With r2SCAN, we obtain for a missing oxygen atom with 2 added fluorine atoms near the GaN(0001)/Al₂O₃ interface (depth 1.1 Å in a-Al₂O₃ from interface 2 with the N face (000-1) of GaN) (remark: one site in one model; the defect moves or rebonds away from this site; not checked against measurements) a passivation reaction energy (negative if exothermic) exchanging atoms with F2 molecules (Fermi level at mid-gap of GaN) of -9.08 eV and a passivation reaction energy (negative if exothermic) from 2 HF, releasing H2 (Fermi level at mid-gap of GaN) of -3.45 eV.
Calculations on (V_O + F) near the interface of polar-oriented GaN with overlying SiO₂ (depth 1.4 Å in a-SiO₂ from interface 2 with the N face (000-1) of GaN) with HSE06 (remark: one site in one model; includes a wider rearrangement of the stack; not checked against measurements) yield a passivation reaction energy (negative if exothermic) exchanging atoms with F2 molecules (Fermi level at mid-gap of GaN) of -3.45 eV and a passivation reaction energy (negative if exothermic) from HF, releasing 1/2 H2 (Fermi level at mid-gap of GaN) of -0.54 eV.